First-principles data

Compound  Case  Theory  Remark  ¹⁷O quadrupole coupling constant (C_Q) [MHz]
amorphous In-Ga oxide (In:Ga = 1:5)  O atom (bonded to 1 In and 3 Ga; 3.46 Å from the defect) at an O vacancy (charge 0; the missing O was bonded to 2 In and 2 Ga; nearest metals Ga at 1.0 Å, Ga at 2.2 Å, In at 2.2 Å, In at 2.8 Å and Ga at 3.2 Å)  LAK on r2SCAN geometries  such values missed their lab check; a learned potential made the glass  3.57
amorphous indium gallium zinc oxide with an atomic ratio of In:Ga:Zn = 1:2:1  O atom (bonded to 1 In and 2 Ga; 3.48 Å from the defect) at an O vacancy holding two H (charge 0; as two H on metals; the missing O was bonded to 2 Ga and 1 Zn; nearest metals Zn at 1.7 Å, Ga at 1.9 Å, Ga at 2.1 Å, Ga at 3.1 Å and Zn at 3.3 Å)  LAK on r2SCAN geometries  such values missed their lab check; a learned potential made the glass  4.53
a-Ga₂O₃  O atom (bonded to 3 Ga; 3.90 Å from the defect) at interstitial H (charge -1; as H on metal; nearest metals Ga at 1.6 Å, Ga at 2.5 Å, Ga at 3.0 Å, Ga at 3.2 Å and Ga at 3.3 Å)  HSE06 on r2SCAN geometries  such values missed their lab check; a learned potential made the glass; usually not the lowest form at this charge; includes a lasting rearrangement of the glass  6.52
amorphous indium zinc oxide with an atomic In:Zn ratio of 1:1  O atom (bonded to 2 In and 2 Zn; 3.06 Å from the defect) at an O vacancy holding two H (charge +2; as one H on metal and a hydroxyl; the missing O was bonded to 3 In and 1 Zn; nearest metals Zn at 1.8 Å, In at 2.2 Å, In at 2.3 Å, In at 2.8 Å and In at 3.0 Å)  HSE06 on r2SCAN geometries  such values missed their lab check; a learned potential made the glass  3.50